At the DFT-r2SCAN level, Ba2Sr(PO4)2 in R-3m shows a net moment of 0.00 μB per atom.